Compound, System, Method, Remark, b-axis soft-mode contribution normalized to the b-axis ionic dielectric constant
rock-salt MgO with 2 Be for Mg in 16 formula units, "one quasi-random cell, (001) film at -1% biaxial strain, space group P1, pseudocubic axes a ≤ b", r2SCAN+rVV10, this method missed its lab check; r2SCAN+rVV10 missed a lab check of how strain shifts anatase's soft mode, 0.16